First-principles data

Ga1 Li1 Mg1 (space group Pnma)
functional: r2SCAN
spectral width of the hyperbolic region: 0.00 eV
chroma C*: 4
perceptual lightness L*: 86
colour coordinate a*: -2
colour coordinate b*: -3
minimum ħω_p over polarizations: 3.05 eV

B2 Lu2 O7 Sr1 (space group Pnma)
functional: r2SCAN
magnetic moment: 0.00 μB/atom

Cd1 Mg1 P4 Sn2 (space group I-4)
functional: HSE06
calculated smallest direct gap: 1.72 eV

Br3 Cs1 Si1 (space group R3m)
functional: r2SCAN+rVV10
magnetic moment: 0.00 μB/atom